Simulation summary

## Pd1 Se1 Tl1 (#12)
r²SCAN results
ΔHf: -0.40 eV/atom

## Y12Al3O5 (Ia-3d)
r²SCAN results
ΔHf: -1.65 eV/atom

## Au1 Ta2 (#136)
r²SCAN results
ΔHf: -0.08 eV/atom

## O32 Ru1 Zr15 (#1)
r²SCAN results
ΔHf: -3.53 eV/atom

## In1 Mg5 Na2 Sn2 (#194)
r²SCAN results
ΔHf: -0.13 eV/atom

## Y3GeS2 (Immm)
r²SCAN results
ΔHf: -1.94 eV/atom

## C5 Hf1 Ti5 (#12)
PBEsol results
ΔHf: -0.85 eV/atom

## Ag13 Ga2 (#2)
r²SCAN results
ΔHf: 0.00 eV/atom

## K3I2Br (P-3m1)
r²SCAN results
ΔHf: -1.80 eV/atom

## Ba1 Cd2 O3 (#164)
r²SCAN results
ΔHf: -1.67 eV/atom

## La2 O2 Pb1 (#139)
r2SCAN+rVV10 results
ΔHf: -2.78 eV/atom

## Mg4 Na1 Pd5 (#123)
PBEsol results
ΔHf: -0.56 eV/atom